First-principles data

With revTPSS, we obtain for orthorhombic Ti$_3$Sn (at 12 GPa) a density of states within about 0.2 eV of the Fermi level of 0.826 states/eV per atom.
With SCAN+rVV10, we obtain for the Sr-Mg-Ga compound SrMgGa$_4$ in #191 a density of states within about 0.2 eV of the Fermi level of 0.426 states/eV per atom.